Ba<sub>5</sub>Ru<sub>2</sub>O<sub>10</sub> [P6<sub>3</sub>/mmc]
functional: r²SCAN
formation energy: -2.35 eV/atom

Fe7Si [Pm-3], u: 7.6, double counting: fixed, bands: pbesol, kelvin: 600
functional: PBEsol+DMFT at 600 K with U = 7.6 eV and a fixed double counting
magnetic ions' share of the states at the poorer edge of the gap by DMFT, taken as 0 if there is no gap or a wide band sets it: 0.00 %